crystal	symmetry	method	remark	CBM effective mass [mₑ]
magnesium tantalum sulfide MgTa2S6	C2/m	MS0	-	1.29
CsAgSiC	Ama2	r²SCAN	-	0.41
Y2OH4	R-3m	r2SCAN-L	-	1.00
hafnium zirconium sulfide HfZr2S6	C2/m	r²SCAN	-	0.62
cadmium silver chloride CdAgCl3	P-31m	r2SCAN+D4	-	0.35
Al3P2As	I-4m2	GGA-PBEsol	doubtful	0.32
AgSnCl3	P1	WC	-	1.02
cesium tin oxide Cs2Sn2O3	R-3m	GAM	-	0.36
BaCaB2O5	C2	GGA-PBEsol	-	0.62
ZnAl2SeTe3	P1	TASK	-	0.25
mercury hafnium iodide HgHfI6	R-3	rMGGAC	-	0.85
Cd2PbZnSTe3	Amm2	r²SCAN	-	0.23
Na2HPS4	Cm	optPBE-vdW	-	0.96
GaBP2	P3m1	HLE17	-	0.34
BaCdF4	Cmc21	vdW-DF3-opt2	-	0.56
Sn2GeSTe2	P3m1	GLLB-SC	-	0.28
BaYSe2F	P4/mmm	GLLB-SC	-	0.37
lithium zinc gallium oxide LiZn2GaO4	I-42m	r²SCAN	-	0.30
Sr2Zn3CdO6	C2	AM05	-	0.25
CsLiTeBr4Cl2	C2	r²SCAN	-	1.74
potassium barium antimonide KBaSb	P4/nmm	rVV10	-	0.24
Ga2B4N3P3	C222	TM	-	0.25
tin zinc sulfide SnZnS2	R3m	MGGAC	doubtful	0.75
strontium vanadium bismuth oxide Sr3VBiO8	R3m	GGA-PBEsol	-	0.33
potassium rhodium selenide KRhSe2	P-3m1	GGA-PBEsol	-	0.33
francium yttrium oxide FrYO2	P6_3/mmc	GGA-PBEsol	-	0.40
SrSc2O4	Ama2	GGA-PBEsol	-	0.54
ordered Na0.5Li0.5RbS	C2	GGA-PBEsol	-	0.30
francium silver gallium fluoride Fr2AgGaF6	Fm-3m	optB86b-vdW	-	0.40
B4PN3	Imm2	r2SCAN+rVV10	-	0.45
In5Ga2As7	I-4m2	HSE	-	0.03
GeSi7C8	F-43m	mBJ	-	0.33